DFT results

[MACE-MPA-0 (machine-learned potential)] Cr₄ZnC₂P (P6̄m2, #187): bulk modulus K = 171 GPa
[MACE-MPA-0 (machine-learned potential)] BaMgInGa₃ (P3m1, #156): bulk modulus K = 33 GPa
[PET-OMAD-S (machine-learned potential)] BaCaZn (P4/nmm, #129): bulk modulus K = 18 GPa
[PET-OMat-S (machine-learned potential)] Pb₄Sn₄Se₂TeS₅ (Pm, #6): bulk modulus K = 25 GPa
[PBEsol] YPdSn (P6̄2m, #189): bulk modulus K = 106 GPa
[PBEsol] Zn4SSePo2 (I-42m): bulk modulus K = 54 GPa
[PET-OMat-S (machine-learned potential)] Sc₂ZrTaNi₈Ga₄ (Imm2, #44): bulk modulus K = 143 GPa
[PBEsol] V₂AlN (R3̄m, #166): bulk modulus K = 183 GPa
[PBEsol] Na₄Cd₄AsP₃ (P4̄3m, #215): bulk modulus K = 49 GPa
[r2SCAN+D3(BJ)] Zr2TaSeS4Te (Cm): bulk modulus K = 34 GPa
[PET-OMat-S (machine-learned potential)] V₄PdAu₃Ni₁₆ (P4̄3m, #215): bulk modulus K = 189 GPa
[PET-OMat-S+D3(BJ) (machine-learned potential)] La₃Au₃As₂PH₃ (R3, #146): bulk modulus K = 88 GPa
[PBEsol] La8AuZn2 (C2/m): bulk modulus K = 40 GPa
[PBEsol] Ti₃PdAl₂ (Cmmm, #65): bulk modulus K = 136 GPa
[SevenNet-l3i5+D3(BJ) (machine-learned potential)] Na₂ZrTeO₆ (R3̄, #148): bulk modulus K = 133 GPa
[r2SCAN] ZrFeNiSi₂ (I4̄m2, #119): bulk modulus K = 193 GPa